{"compound": "ordered WSe₁.₂₅Te₀.₇₅", "space_group": "P3m1", "system": "phosphorus-for-selenium substitution (site 3 of 5), x_P = 6.67%", "method": "B3LYP", "remark": "doubtful: the moment doesn't fit the electron count, so bands are partly filled on this k-mesh", "calculated gap between filled and empty levels [eV]": 0.000, "net spin moment of the cell [μB]": 0.556, "largest spin moment on one atom [μB]": 0.093}
{"compound": "Sc3Ga3Al2N8", "space_group": "Cmm2", "system": "neutral Ga vacancy (site 2 of 2), 32-atom cell, from the pure elements", "method": "SOGGA", "remark": "doubtful: it includes the strain energy of another functional's geometry", "formation energy [eV]": 7.48}
{"compound": "Al₈Ru", "system": "slab cut parallel to the (100) plane, approx. thickness: 13 Å, orientation: {110} (parent cubic basis), substitution: Ti for outermost Al", "method": "HSE06", "density of states within about 0.2 eV of the Fermi level [states/eV per atom]": 0.432, "spin polarisation near the Fermi level [%]": -3.66, "largest spin moment on one atom [μB]": 1.142}
{"compound": "NiPt₄Co₃", "space_group": "I4/mmm", "system": "(1 0 0) slab, slab thickness = 5.7 Å", "method": "r2SCAN", "calculated band gap [eV]": 0.00}
{"compound": "cubic TiSrO₃", "system": "molybdenum-for-titanium substitution, 1 in every 8 substituted", "method": "PBEsol", "remark": "doubtful: the moment doesn't fit the electron count, so bands are partly filled on this k-mesh", "net spin moment of the cell [μB]": 1.333, "largest spin moment on one atom [μB]": 0.467}
{"compound": "SnTi₃C", "space_group": "Pm3̄m", "method": "PBEsol", "volume [Å³/atom]": 14.8}
{"compound": "TiI₂O₇", "space_group": "Cmc2₁", "system": "neutral iodine self-interstitial, supercell of 40 atoms", "method": "r2SCAN+rVV10", "remark": "doubtful", "net spin moment of the cell [μB]": 0.333, "largest spin moment on one atom [μB]": 0.072}
{"compound": "shandite-type In₂Rh₃S₂", "method": "rev-vdW-DF2", "volume [Å³/atom]": 18.2}
{"compound": "Fe₂LuSi₂", "space_group": "I4/mmm", "system": "(1 0 0) slab, slab thickness = 5.8 Å", "method": "r2SCAN", "density of states within about 0.2 eV of the Fermi level [states/eV per atom]": 0.592, "spin polarisation near the Fermi level [%]": -7.00, "largest spin moment on one atom [μB]": 2.248}
{"compound": "In2S3", "space_group": "R-3c", "system": "(11-20) surface, 9.9 Å film", "method": "PBEsol+D3(BJ)", "calculated band gap [eV]": 0.54, "measured": "bulk In2S3 (I41/amd): band gap = 2.1 eV"}
{"compound": "IrAsTe", "system": "slab cut parallel to the (010) plane, roughly 12 Å in thickness, outermost Te sites occupied by S", "method": "HSE06", "electron affinity [eV]": 4.48}
{"compound": "Hf2CN4", "space_group": "P-3m1", "system": "(10-11) surface, 8.5 Å film", "method": "PBEsol", "ionization potential [eV]": 5.62}